{"compound": "Pca2_1 Hf₀.₅Zr₀.₅O₂ (011) slab in vacuum (8 cation layers)", "system": "polar axis c, Hf and Zr in alternate planes, with 1 × (O²⁻ added on the positive face and O²⁻ taken off on the negative face) per 37 Å² cell", "method": "r²SCAN on r²SCAN+rVV10 geometries", "remark": "not checked against measurements; includes the effect of the field from its faces' net charge; it may have no barrier to the lower form; rough, as the bare film leaves this phase; only metastable", "energy change from the bare film (per pair of charges put on the faces, negative if favorable) [eV]": 1.831}